Q: What does r2SCAN+rVV10 give for ordered ScI0.5Br1.5 (C2/m, #12)?
A: The exfoliation energy is 12.8 meV/Å², the exfoliation energy is 53 meV/atom and the exfoliation energy from a better stacking is 13.1 meV/Å².

Task: estimate the DFT (r2SCAN) result for the Sn4Pd(001) surface (Ccce, #68) (2 Sn termination above Pd).
Answer: tensile surface stress averaged over directions 0.1 N/m

Q: What does r2SCAN with HSE06 band edges give for titanium on the lead site (TiPb) in lead(II) titanate (PbTiO3) (C2/c, #15) (under the most favorable growth conditions for the defect)?
A: The formation energy with Fermi level in mid gap is 1.30 eV.

Q: What does hybrid DFT (HSE06) give for P on Si's site next to interstitial Si in diamond cubic Si (Fd-3m) (remark: P_Si–Si_i(-1) has rearranged away from the named sites)?
A: The binding energy (positive if they attract) (Fermi level at the conduction band's bottom) is 1.71 eV.

Q: What does hybrid DFT (HSE06) give for the Ni2SrF6(10-11) surface (P-31m, #162) (F termination above F and Ni, from the bulk band edges)?
A: The ionization energy is 8.26 eV.

Task: estimate the DFT (r2SCAN) result for a single magnesium impurity atom in C11b tungsten silicide (remark: it replaces Si).
Answer: heat of solution at saturation 0.97 eV and change of volume 4.7 Å³ per solute atom

Task: estimate the r2SCAN+rVV10 with HSE06 band edges result for the arsenic self-interstitial (As(i)) in chalcopyrite-ordered GaSb0.5As0.5 (under the most favorable growth conditions for the defect) (remark: further charges may be stable).
Answer: formation energy with Fermi level in mid gap 3.31 eV

Task: estimate the r2SCAN+rVV10 result for GaPdCa2 (R3m, #160).
Answer: nearest neighbours (Pd–Ga) 2.50 Å, nearest neighbours (Ca–Ga) 3.10 Å and nearest neighbours (Ca–Pd) 3.10 Å

Task: estimate the DFT (r2SCAN) result for a neutral Fe vacancy in Fe3AlC (R-3m) (Fe-rich).
Answer: unrelaxed formation energy 1.44 eV and change of net moment 2.8 μB

Q: What does r2SCAN with HSE06 band edges give for lithium at the magnesium position (LiMg) in magnesium germanium diarsenide (MgGeAs2) (I-42d, #122)?
A: The transition level above valence band (0/-1) is 0.03 eV and the transition level below conduction band (0/-1) is 1.48 eV.

Task: estimate the DFT (r2SCAN) result for the Rh2LaGe2(103) surface (I4/mmm, #139) (Rh termination above Ge).
Answer: work function 3.93 eV

Task: estimate the hybrid DFT (HSE06) result for the (100) surface of BaLaMgRuO6 (I-4) (ending in half a plane of O over half a plane of O and BaLaMgRuO2, from the bulk band edges).
Answer: electron affinity 4.08 eV